First-principles data

- CaNaAt3 (P6_3/mmc, No. 194), under 2 GPa: HSEsol calculated lowest direct bandgap 2.276 eV
- ThSi2-type YSi2 (I4_1/amd, No. 141), +1.5% biaxial strain parallel to (001), zero out-of-plane strain: HSE06 N(E) within ~0.2 eV of E_F 0.307 states/eV per atom, E_strained − E_unstrained 5.706 meV per atom, average in-plane stress (tensile positive) 2.744 GPa